When an O atom (neighbours Ga at 1.88 Å (which has 4 O), In at 2.18 Å (6 O), In at 2.26 Å (5 O), In at 2.29 Å (5 O); 2.72 Å from the defect) at an O vacancy (charge 0; the missing O was bonded to 2 In and 2 Zn; nearest metals Zn at 1.5 Å, Zn at 1.9 Å, In at 1.9 Å, In at 2.4 Å and Ga at 3.5 Å) in a-InGaZnO4 (cooling rate 270 K/ps) (1 eV line broadening, absolute energy scale set by the measured peak of ZnO) is calculated with LAK with a full core hole on r2SCAN geometries (remark: such values missed their lab check; a learned potential made the glass), the onset of the O K-edge absorption (where the cross-section reaches 0.25 Mb) is 532.03 eV, the centroid of the O K-edge absorption (over 528 to 548 eV) is 538.15 eV, the peak energy of the O K-edge absorption (1st of 2 peaks) is 533.5 eV and the peak energy of the O K-edge absorption (2nd of 2 peaks) is 537.4 eV.
When an O atom (neighbours Ga at 1.84 Å (which has 4 O), Ga at 1.92 Å (4 O), In at 2.09 Å (5 O); 2.4 Å from the defect) at an O vacancy (charge +2; the missing O was bonded to 2 In and 1 Ga; nearest metals In at 2.2 Å, In at 2.2 Å, Ga at 2.3 Å, Ga at 3.5 Å and Ga at 3.5 Å) in amorphous indium gallium oxide with an atomic In:Ga ratio of 1:1 (1 eV line broadening, absolute energy scale set by the measured peak of ZnO) is calculated with r2SCAN with a full core hole (remark: such values missed their lab check; a learned potential made the glass), the onset of the O K-edge absorption (where the cross-section reaches 0.25 Mb) is 532.32 eV, the centroid of the O K-edge absorption (over 528 to 548 eV) is 538.47 eV, the peak energy of the O K-edge absorption (1st of 3 peaks) is 534.9 eV, the peak energy of the O K-edge absorption (2nd of 3 peaks) is 536.8 eV and the peak energy of the O K-edge absorption (3rd of 3 peaks) is 538.5 eV.
When an O atom (neighbours In at 2.12 Å (which has 5 O), In at 2.17 Å (6 O), In at 2.17 Å (5 O)) in amorphous indium gallium oxide with an atomic In:Ga ratio of 3:1 (quenched sample no. 3, free of defects, convolved with a 1 eV broadening function, energies calibrated on the observed peak of ZnO) is calculated with r2SCAN with a full core hole (remark: such values missed their lab check; a learned potential made the glass), the onset of the O K-edge absorption (where the cross-section reaches 0.25 Mb) is 531.42 eV, the centroid of the O K-edge absorption (over 528 to 548 eV) is 537.99 eV, the peak energy of the O K-edge absorption (1st of 3 peaks) is 533.0 eV, the peak energy of the O K-edge absorption (2nd of 3 peaks) is 535.7 eV and the peak energy of the O K-edge absorption (3rd of 3 peaks) is 538.7 eV.
When an O atom (neighbours Ga at 1.83 Å (which has 4 O), Zn at 1.89 Å (4 O), Zn at 1.95 Å (4 O)) in amorphous InGaZnO_x (In/Ga/Zn molar ratio 1/3/6) (quenched sample no. 2, free of defects, convolved with a 1 eV broadening function, energies calibrated on the observed peak of ZnO) is calculated with LAK with a full core hole on r2SCAN geometries (remark: such values missed their lab check; a learned potential made the glass), the onset of the O K-edge absorption (where the cross-section reaches 0.25 Mb) is 532.27 eV, the centroid of the O K-edge absorption (over 528 to 548 eV) is 538.64 eV, the peak energy of the O K-edge absorption (1st of 3 peaks) is 534.5 eV, the peak energy of the O K-edge absorption (2nd of 3 peaks) is 538.0 eV and the peak energy of the O K-edge absorption (3rd of 3 peaks) is 547.1 eV.
When the mean spectrum of 8 random O atoms in amorphous InGaZnO_x (In/Ga/Zn molar ratio 3/1/1) (quenched sample no. 2, free of defects, convolved with a 1 eV broadening function, energies calibrated on the observed peak of ZnO) is calculated with r2SCAN with half a core hole (remark: such values missed their lab check; a learned potential made the glass), the onset of the O K-edge absorption (where the cross-section reaches 0.25 Mb) is 531.40 eV, the centroid of the O K-edge absorption (over 528 to 548 eV) is 538.50 eV, the peak energy of the O K-edge absorption (1st of 2 peaks) is 533.5 eV and the peak energy of the O K-edge absorption (2nd of 2 peaks) is 538.7 eV.
When an O atom (neighbours Ga at 1.84 Å (which has 4 O), Ga at 1.86 Å (5 O), Zn at 1.91 Å (5 O)) in amorphous InGaZnO_x (In/Ga/Zn molar ratio 1/3/2) (quenched sample no. 3, free of defects, convolved with a 1 eV broadening function, energies calibrated on the observed peak of ZnO) is calculated with r2SCAN with a full core hole (remark: such values missed their lab check; a learned potential made the glass), the onset of the O K-edge absorption (where the cross-section reaches 0.25 Mb) is 532.21 eV, the centroid of the O K-edge absorption (over 528 to 548 eV) is 539.01 eV, the peak energy of the O K-edge absorption (1st of 3 peaks) is 535.1 eV, the peak energy of the O K-edge absorption (2nd of 3 peaks) is 539.8 eV and the peak energy of the O K-edge absorption (3rd of 3 peaks) is 546.0 eV.
We ran r2SCAN with half a core hole on an O atom (of a hydroxyl; neighbours In at 2.20 Å (which has 6 O), In at 2.23 Å (6 O), In at 2.27 Å (5 O); H at 0.999 Å; 1.0 Å from the defect) at interstitial H (charge +1; as a hydroxyl; nearest metals In at 2.6 Å, In at 2.6 Å, In at 2.7 Å, Ga at 2.8 Å and Ga at 2.9 Å) in amorphous In-Ga-Zn oxide (In:Ga:Zn = 3:1:2) (1 eV broadening, energy scale calibrated to ZnO's measured peak) (remark: such values missed their lab check; a learned potential made the glass) and found that its onset of the O K-edge absorption (where the cross-section reaches 0.25 Mb) is 533.20 eV, its centroid of the O K-edge absorption (over 528 to 548 eV) is 540.03 eV, its peak energy of the O K-edge absorption (1st of 2 peaks) is 534.7 eV and its peak energy of the O K-edge absorption (2nd of 2 peaks) is 540.8 eV.
When an O atom (neighbours Zn at 2.00 Å (which has 5 O), In at 2.10 Å (4 O), In at 2.30 Å (5 O), In at 2.31 Å (5 O); 2.6 Å from the defect) at an O vacancy (charge 0; the missing O was bonded to 1 In, 1 Ga and 1 Zn; nearest metals Ga at 1.6 Å, Zn at 1.7 Å, In at 2.3 Å, In at 3.0 Å and Zn at 3.1 Å) in amorphous InGaZnO_x (In/Ga/Zn molar ratio 4/2/3) (1 eV line broadening, absolute energy scale set by the measured peak of ZnO) is calculated with r2SCAN with half a core hole (remark: such values missed their lab check; a learned potential made the glass), the onset of the O K-edge absorption (where the cross-section reaches 0.25 Mb) is 530.83 eV, the centroid of the O K-edge absorption (over 528 to 548 eV) is 538.20 eV, the peak energy of the O K-edge absorption (1st of 4 peaks) is 534.8 eV, the peak energy of the O K-edge absorption (2nd of 4 peaks) is 537.1 eV, the peak energy of the O K-edge absorption (3rd of 4 peaks) is 542.4 eV and the peak energy of the O K-edge absorption (4th of 4 peaks) is 547.0 eV.